{"formula": "cubic copper(I) telluride", "xc": "r²SCAN+rVV10", "ρ_calc [g/cm³]": 7.51, "atomisation energy per atom [eV/atom]": 3.48, "lab value": "Cu2Te (phase not stated): density = 7.27 g/cm³, cohesive energy = 3.18 eV per atom (heats of formation)"}
{"formula": "CsH", "sg": "I41/amd", "case": "no spin", "xc": "r²SCAN+rVV10", "ρ_calc [g/cm³]": 3.74, "atomisation energy per atom [eV/atom]": 1.75, "lab value": "CsH (Fm-3m): cohesive energy = 82 kcal/mol, or 1.78 eV per atom (atomization energy per formula unit); CsH (cubic, Fm-3m): density = 3.42 g/cm³ (298 K)"}
{"formula": "cobalt nickel phosphide Co5Ni2P", "sg": "Cmcm, orthorhombic", "xc": "r2SCAN meta-GGA", "ρ_calc [g/cm³]": 8.52, "formation energy with respect to competing phases [meV per atom]": 114, "atomisation energy per atom [eV/atom]": 4.63, "N(EF) [per eV per atom]": 0.74}
{"formula": "sodium platinum selenide Na2PtSe2", "sg": "Cmmm, orthorhombic", "xc": "r²SCAN+rVV10", "ρ_calc [g/cm³]": 5.73, "atomisation energy per atom [eV/atom]": 3.65}
{"formula": "manganese tin fluoride MnSnF4", "sg": "I4_1md, tetragonal", "xc": "r2SCAN meta-GGA", "ρ_calc [g/cm³]": 4.37, "formation energy with respect to competing phases [meV per atom]": 102, "atomisation energy per atom [eV/atom]": 4.21}
{"formula": "CrSb3O6", "sg": "R3m, rhombohedral", "xc": "r²SCAN+U", "ρ_calc [g/cm³]": 4.56, "formation energy with respect to competing phases [meV per atom]": 164}
{"formula": "cesium actinium vanadium oxide Cs3AcV2O8", "sg": "P-3m1, trigonal", "xc": "r2SCAN meta-GGA", "ρ_calc [g/cm³]": 4.87, "formation energy with respect to competing phases [meV per atom]": -15, "atomisation energy per atom [eV/atom]": 5.46}
{"formula": "FeOCl-type zirconium nitride bromide", "xc": "r2SCAN meta-GGA", "ρ_calc [g/cm³]": 4.57, "formation energy with respect to competing phases [meV per atom]": 21, "atomisation energy per atom [eV/atom]": 5.82}
{"formula": "cesium tin arsenide Cs2SnAs2", "sg": "Ibam, orthorhombic", "xc": "r²SCAN+rVV10", "ρ_calc [g/cm³]": 4.52, "formation energy with respect to competing phases [meV per atom]": -48, "atomisation energy per atom [eV/atom]": 2.83}
{"formula": "sodium lithium thallium fluoride Na2LiTlF6", "sg": "R-3, rhombohedral", "xc": "r2SCAN meta-GGA", "ρ_calc [g/cm³]": 4.78, "atomisation energy per atom [eV/atom]": 3.73}
{"formula": "sodium nickel aluminum oxide NaNi2AlO6", "sg": "Cm, monoclinic", "case": "ISPIN = 1", "xc": "r²SCAN+rVV10", "ρ_calc [g/cm³]": 4.39, "atomisation energy per atom [eV/atom]": 4.87}
{"formula": "CsK2Au5 intermetallic", "sg": "P6_3/mmc, hexagonal", "xc": "r2SCAN meta-GGA", "ρ_calc [g/cm³]": 9.43, "formation energy with respect to competing phases [meV per atom]": 44, "atomisation energy per atom [eV/atom]": 2.74, "N(EF) [per eV per atom]": 0.36}